Computed values

Within HSE06 ΔSCF on r2SCAN+rVV10 geometries, a surface Al atom (bonded to 5 O, and to N of the adsorbate; 0.9 Å below the adsorbate-free surface's top heavy atom) beside the adsorbed product of the step OH* + aniline → NHPh* + H2O on hydroxylated (0001) surface of α-Al2O3 with a bridging OH density of 15.3 nm⁻² (θ = 0.73 nm⁻²) (remark: its calibration, in a metal, may not carry over; the product may have lower forms) is found to have a core-level Al 2p3/2 binding energy (from the vacuum level of the adsorbate-free surface, calibrated to one measured line) of 77.09 eV.